When CsKCd2Cl4Br2 (space group I4/mmm) is calculated with r²SCAN (remark: doubtful: the cell and its end members may not have kept one structure), the mixing enthalpy with respect to P4/mmm CsCdCl2Br and P4/mmm KCdCl2Br is 1.237 meV/atom.